Simulation summary

rhombohedral Cl6 Mn1 Nb1 (R-3, no. 148) by r2SCAN+U => volume per atom 23.8 A^3/atom
monoclinic La2 Ni1 O6 Zr1 (P2_1/c, no. 14) by r2SCAN+U => volume per atom 13.2 A^3/atom
Nb2AlC MAX phase(10-11) slab by DFT (r2SCAN) => surface energy σ 2.40 J/m²
cubic B1 C4 Li1 N4 (P-43m, no. 215) by G0W0 with the Bethe-Salpeter equation (from r2SCAN) (remark: estimated for the indirect exciton, with the direct one at 7.06 eV) => theoretical optical band gap (G0W0-BSE) 6.94 eV
tetragonal Cu2 Lu1 O4 (I4_1/a, no. 88) by r2SCAN+U => formation enthalpy -1.91 eV atom⁻¹
cubic B12 Mg1 (Fm-3m, no. 225) by DFT (r2SCAN) => ρ 2.50 g/cm3, formation energy ΔEcp relative to the most competing phases 90 meV atom⁻¹, E_coh 5.86 eV atom⁻¹ [experiment: B12 Mg1 (phase not stated): density = 2.44 g/cm³ (pycnometry)]
hexagonal FeGe(0001) slab by DFT (r2SCAN) => surface energy σ 1.13 J/m²
tetragonal As4 Mg2 Pb1 Si1 (I-4, no. 82) by r2SCAN+rVV10 => κph,a (300 K, r2SCAN BTE) 8.76 W/m-K, lattice thermal conductivity along the b axis at 300 K (BTE, r2SCAN) 8.76 W/m-K, lattice contribution to the c-axis thermal conductivity at 300 K from Boltzmann transport theory at the r2SCAN level 7.48 W/m-K, phonon mean free path at which the normalized cumulative κL reaches 0.5 (BTE with r2SCAN, T = 300 K) 210.6 nm, directionally averaged lattice thermal conductivity κl at 300 K for a monoisotopic composition (Peierls–Boltzmann equation, r2SCAN) 8.39 W/m-K, Γ_4ph/Γ_total of heat-carrying phonons at 300 K (r2SCAN, BTE) 9.4 %
monoclinic Al2 Ga1 I1 Na4 O12 Si3(010) slab (Cc, no. 9) by DFT (r2SCAN) => surface energy σ 0.97 J/m²
chalcopyrite MgSiAs2 (I-42d) by an optimally tuned hybrid (PBE-based) => tuned short-range exact-exchange admixture 28.9 %, spread of the Wannier function used for tuning 3.28 Å²
trigonal C1 F2 Pr2(0001) slab (P-3m1, no. 164) by r2SCAN+rVV10 (remark: 4f levels left out) => VBM depth below vacuum 3.98 eV
Sr3ZnPtO6 (R-3c), (10-11) surface by r2SCAN+rVV10 (remark: may be polar) => surface energy σ 1.50 J/m²
tetragonal Ga2 Ge1 Se1 (I-42d, no. 122), temperature: 300, grain: 20 by Boltzmann equation in PET-MAD, on a structure that the potential relaxed and DFT didn't => κl,avg (grain size 20 nm, 300 K, MLIP-BTE) 2.443 W/m-K
YAl2 (Fd-3m) by phonons alone in PBEsol, at 300 K => electron mean free path λ (300 K) 6.2 nm
tetragonal Be1 Hg1 S2(103) slab (I-42d, no. 122) by DFT (r2SCAN) => surface energy σ 0.54 J/m²
orthorhombic P4 S3 (Pnma, no. 62) by r2SCAN+rVV10, harmonic => r2SCAN+vdW lowest vibrational wavenumber among modes doubling the primitive unit cell (negative values denote imaginary modes) 20.3 1/cm, highest zone-centre mode frequency from r²SCAN, neglecting LO–TO splitting 488 1/cm, lowest Γ-point optical phonon frequency (r2SCAN, negative if imaginary) 23 1/cm, mean phonon wavenumber at the r²SCAN level 273 1/cm, zero-point energy (ZPE) calculated with r2SCAN 50.8 meV atom⁻¹, upper-to-lower edge frequency ratio of the lowest phonon band gap from dispersion-corrected r2SCAN (1 if no gap) 2.09